Simulation summary

formula & case & functional & remark & log10 of the uptake rate on Mo(110) over that on SiOCH (250 °C) & log10 of the uptake rate on Mo(110) over that on SiOCH (350 °C) \\
\hline
bare Mo(110) versus methylated amorphous SiO2 (a model of SiOCH), with 2.8 Si-CH3 and 1.4 OH per nm² & initial uptake of bis(ethylcyclopentadienyl)ruthenium after the inhibitor pyridine (100 Pa; a layer with a one-molecule gap in each cell wherever it stays), precursor at 10 Pa & transition-state theory on rev-vdW-DF2//r2SCAN+rVV10 (no better than guessing on published processes) & this method missed its lab check on sticking probabilities; first steps on ideal surfaces, not a film's selectivity; one patch of a glass that a learned potential made; the slab may have a lower form; this approach missed its lab check on selectivity; uptake on Mo(110) may be too high; uptake on SiOCH may be too high & 11.5 & 8.9 \\